| formula | symmetry | system | method | remark | result |
|---|---|---|---|---|---|
| Ir-Cu-Al-Ga compound Ir12Cu12Al23Ga | Cmm2, no. 35 | - | SOGGA | - | DOS near EF (about ±0.4 eV) 0.097 states/eV per atom |
| Rh7In | Fm-3m | neutral In vacancy, 32-atom cell | PBEsol | - | DOS near EF (about ±0.4 eV) 1.170 states/eV per atom |
| manganese cobalt aluminum germanide Mn2Co4AlGe | R-3m, no. 166 | Cd-on-Mn substitution, on 1 of 8 sublattice sites | r2SCAN | - | DOS near EF (about ±0.4 eV) 0.529 states/eV per atom; spin polarization P close to the Fermi level 10.44 %; net spin magnetisation per cell 36.94 Bohr magnetons; maximum local spin moment 3.238 Bohr magnetons |
| Mg-Co-Ir-Sn compound Mg2CoIrSn2 | P-4m2, no. 115 | - | LDA | - | DOS near EF (about ±0.4 eV) 0.538 states/eV per atom |
| Mg-Y-Pt-Al compound Mg3Y3Pt2Al | P31m, no. 157 | La-on-Y substitution, on 1 of 9 sublattice sites | HSE06 | - | DOS near EF (about ±0.4 eV) 0.570 states/eV per atom |
| platinum tin antimonide Pt5SnSb | P4/mmm, no. 123 | Pb-on-Sb substitution, on 1 of 4 sublattice sites | HSE06 | - | DOS near EF (about ±0.4 eV) 0.272 states/eV per atom |
| hafnium zirconium titanium nitride HfZrTiN3 | P2/m, no. 10 | neutral vacant Ti site (site 1 of 2), supercell of 24 atoms | LDA | - | DOS near EF (about ±0.4 eV) 0.310 states/eV per atom |
| Heusler-type Mn3Si | - | Fe-on-Si substitution, on 1 of 8 sublattice sites | r2SCAN | doubtful: the cells may be in different spin or electronic states, so their differences needn't come from the stated change | DOS near EF (about ±0.4 eV) 0.565 states/eV per atom; spin polarization P close to the Fermi level 95.06 %; net spin magnetisation per cell 12 Bohr magnetons; maximum local spin moment 3.244 Bohr magnetons |
| Fe-Co compound Fe2Co3 | I4/mmm, no. 139 | - | PBEsol | - | DOS near EF (about ±0.4 eV) 0.841 states/eV per atom; spin polarization P close to the Fermi level -58.61 %; maximum local spin moment 2.702 Bohr magnetons |
| W2V2S2Te5Se | Cm, no. 8 | - | SG4 | - | DOS near EF (about ±0.4 eV) 0.552 states/eV per atom |
| yttrium titanium nitride Y5TiN6 | C2/m, no. 12 | O-on-N substitution (site 1 of 2), on 1 of 18 sublattice sites | r2SCAN | - | DOS near EF (about ±0.4 eV) 0.206 states/eV per atom |
| platinum palladium silicide PtPdSi | Pnma, no. 62 | - | rMS-RPBEl | - | DOS near EF (about ±0.4 eV) 0.183 states/eV per atom |
| Y-Zn-Al compound Y3Zn2Al7 | C2/m, no. 12 | Lu-on-Y substitution (16-fold site), on 1 of 9 sublattice sites | PBEsol | - | DOS near EF (about ±0.4 eV) 0.359 states/eV per atom |
| Sr-La-Pd compound Sr3LaPd4 | P4/mmm, no. 123 | Au-on-Pd substitution (8-fold site), on 1 of 16 sublattice sites | optPBE-vdW | - | DOS near EF (about ±0.4 eV) 0.403 states/eV per atom |
| Nb4BC7 | P-6m2, no. 187 | - | r2SCAN | - | DOS near EF (about ±0.4 eV) 0.339 states/eV per atom |
| Ba6AgN | R-3 | neutral H interstitial, 32-atom cell | r2SCAN | - | DOS near EF (about ±0.4 eV) 1.009 states/eV per atom |
| gold copper germanide Au8CuGe2 | C2/m, no. 12 | - | EV93 | - | DOS near EF (about ±0.4 eV) 0.299 states/eV per atom |
| Sr-Zn-Ga compound Sr3Zn8Ga3 | C2/m, no. 12 | - | WC | - | DOS near EF (about ±0.4 eV) 0.404 states/eV per atom |
| Sc8Bi3AsTe4 | R-3m | neutral Bi-on-Te antisite (site 2 of 2), 32-atom cell | PBEsol | - | DOS near EF (about ±0.4 eV) 0.489 states/eV per atom |
| Ca2PtPd3Al4 | P-4m2 | - | HSE06 | - | DOS near EF (about ±0.4 eV) 0.379 states/eV per atom |
| Ca-Pd-Bi compound CaPd4Bi2 | P42/mnm, no. 136 | - | HSE06 | - | DOS near EF (about ±0.4 eV) 0.396 states/eV per atom |
| Zr2PdSi2 | P4/mbm | - | r2SCAN | - | DOS near EF (about ±0.4 eV) 0.370 states/eV per atom |
| scandium telluride Sc8Te | P-62m, no. 189 | neutral B interstitial, supercell of 27 atoms | HSE06 | - | DOS near EF (about ±0.4 eV) 0.709 states/eV per atom |
| scandium titanium phosphide ScTiP | P4/nmm, no. 129 | - | SCAN+rVV10 | - | DOS near EF (about ±0.4 eV) 0.743 states/eV per atom |